Calculated properties

We ran DFT (PBE) on B27 TiSi and found that its D(E) averaged from about 0.2 eV below to about 0.2 eV above E_F is 0.296 states/eV per atom. We ran DFT (PBEsol) on cubic TaCo2 (Fd-3m, #227) (at the lattice parameters of TaRu2) and found that its D(E) averaged from about 0.2 eV below to about 0.2 eV above E_F is 2.014 states/eV per atom, its spin polarization around the Fermi energy is -17.65 % and its largest atomic spin magnetic moment is 1.168 Bohr magnetons.